DFT results

Crystal, Symmetry, System, Theory, Result
TaNb3Co4P4, Pm, -, MGGAC, average DOS within approximately ±0.4 eV of the Fermi level 0.674 states/eV per atom
CsNpCuS3, Cmcm, -, GGA-PBEsol, average DOS within approximately ±0.4 eV of the Fermi level 0.999 states/eV per atom; spin polarisation near the Fermi level 99.99 %; highest spin magnetic moment among all atomic sites 2.921 μ_B
Ta7Fe6, R-3m, -, GGA-PBEsol, average DOS within approximately ±0.4 eV of the Fermi level 1.068 states/eV per atom; spin polarisation near the Fermi level -12.50 %; highest spin magnetic moment among all atomic sites 1.210 μ_B
monoclinic TaRe3S4Te4, Pm, -, optB88-vdW, average DOS within approximately ±0.4 eV of the Fermi level 0.230 states/eV per atom
TaSi2C3, P3m1, at 6 GPa, LAK, average DOS within approximately ±0.4 eV of the Fermi level 0.159 states/eV per atom
trigonal Hf2Mn4Al3, P-3m1, spins ferromagnetic, DFT-LDA, average DOS within approximately ±0.4 eV of the Fermi level 0.841 states/eV per atom; spin polarisation near the Fermi level -47.86 %; highest spin magnetic moment among all atomic sites 1.200 μ_B
tetragonal ordered La3In0.75Al0.25, P4/mmm, -, GGA-PBEsol, average DOS within approximately ±0.4 eV of the Fermi level 1.200 states/eV per atom; Voigt–Reuss–Hill shear modulus 22.03 GPa; VRH Young's modulus 56.56 GPa; C11 64.43 GPa; C12 33.33 GPa; C13 33.21 GPa
triclinic Ni6In2Sn4BiSb, P1, -, GGA-PBEsol, average DOS within approximately ±0.4 eV of the Fermi level 0.463 states/eV per atom